Compound	Symmetry	Method	Formation energy per atom [eV atom⁻¹]
MgPd2In	P4/mmm	r2SCAN	-0.66
CuNi5S8	#216	r2SCAN	-0.45
PdPtGe2	#11	r2SCAN	-0.46
V6SnSb	#200	r2SCAN	-0.20
Ca3Mg4Ag4	Immm	r2SCAN	-0.23
LaRhSn	#12	r2SCAN	-0.94
MoZn13	#12	r2SCAN	0.00
SrCeGe2O7	#5	r2SCAN	-2.62